Within DFT (PBEsol), a (001)-oriented surface of monoclinic NiP2 (7.3 Å thick layer) is found to have a surface energy of 1.8 J/m². A (100)-oriented surface of Ti2GeSi3 [#5] (6.3 Å thick layer) was studied in RPBE (remark: doubtful: it includes the strain energy of another functional's geometry), where its surface energy equals 1.6 J/m².